First-principles data

monoclinic Gd5O4(TeO3)2Br3 (space group C2/m) by DFT-r2SCAN → electron density-of-states effective mass 3.1 m_0, effective density of states in the conduction band at 300 K 1.4e+20 cm⁻³, energy distance to the next-lowest conduction band with the same spin orientation 0.04 eV, hole effective mass 3.4 m_0, valence-band density-of-states effective mass 5.2 m_0, effective density of states in the valence band at 300 K 3e+20 cm⁻³